Q: What does GGA-PBE give for hexagonal Zr2Mn3Fe9As7 (#174)?
A: The lattice constant a is 9.377 Å and the lattice constant c is 3.716 Å.